Simulation summary

With rev-vdW-DF2, we obtain for the reaction C2H4* → 2 CH2* on N-terminated ε-TaN(10-11) (remark: not checked against measurements) a reaction energy at infinite separation of the adsorbed species of -0.25 eV. Calculations on the surface reaction CH2NH(a) → CH2(a) + NH(a) on ZrSi2(021) terminated by Si (cell with c < a < b) with optB88-vdW//rev-vdW-DF2 (remark: not checked against measurements) yield a reaction energy at infinite separation of the adsorbed species of -1.04 eV. With HSE06-D3(BJ)//r2SCAN+rVV10, we obtain for the reaction N-H* + MoF6 → N-MoF5* + HF on a-Si3N4 slab terminated by NH2 (4.3 nm⁻²) and NH (4.3 nm⁻²) (slab cell with a surface area of 1.16 nm²) (remark: not checked against measurements; its edge-sharing tetrahedra may be unusually reactive; one patch of a glass that a learned potential made; the slab has a lower form) a reaction energy from the separated reactants to the adsorbed products of -0.89 eV, a reaction energy between isolated reactants and isolated products of -0.64 eV and an energy cost of desorbing the volatile by-product of 0.25 eV. With r2SCAN+rVV10//rev-vdW-DF2, we obtain for surface decomposition of CHNH2* to CNH2* + H* on the Al termination of θ-CuAl2(001) (remark: not checked against measurements) a reaction energy at infinite separation of the adsorbed species of 1.51 eV. With r2SCAN+rVV10//rev-vdW-DF2, we obtain for CHCHCHCHC(CH)O* + O* -> CHCHCHCHC(C)O* + OH* on Ir (211) (remark: not checked against measurements) a reaction energy at infinite separation of the adsorbed species of 0.16 eV. Calculations on the H-transfer step from adsorbed CH3C(O)CHCHCHCH to the Rh(111) surface, CH3C(O)CHCHCHCH* → CH2C(O)CHCHCHCH* + H* with RPBE//rev-vdW-DF2 (remark: not checked against measurements) yield a reaction energy at infinite separation of the adsorbed species of -0.13 eV. With RPBE//rev-vdW-DF2, we obtain for the reaction Co(iPr-amd)* → Co* + iPr-amd* on Al/Co-terminated CoAl(110) (iPr-amd: N,N'-diisopropylacetamidinate) (remark: this method puts whole depositions too far uphill; the program warned about an electronic state; may include the slab's own magnetism) a reaction energy at infinite separation of the adsorbed species of 0.39 eV. With optB88-vdW//rev-vdW-DF2, we obtain for the elementary step CH3N(CH2)CH3* → CH3N(CH2)CH2* + H* at the Al/Ir-terminated (110) surface of IrAl (remark: not checked against measurements) a reaction energy at infinite separation of the adsorbed species of -0.39 eV.